Simulation summary

| Crystal | Space group | System | Method | Calculated E_gap [eV] | expt. |
|---|---|---|---|---|---|
| TiSnPtSe6 | Cm | sheet, 2 layers | GGA-PBE | 0.47 | - |
| AuCu₂Sn | Cmcm | (001) surface, film thickness 8.8 Å | GGA-PBE | 0.00 | - |
| In₂O₃ (indium sesquioxide) | C2/m | (100) surface, film thickness 6.4 Å | PBE0+D3(BJ) | 3.19 | bulk In2O3 (cubic, Ia-3): band gap 2.8 eV |
| LaGe₂NbO₈ | I4̄m2 | - | HSEsol | 3.97 | - |